PBEsol gives MgCdSe2 (Pc) a theoretical band gap of 1.2 eV.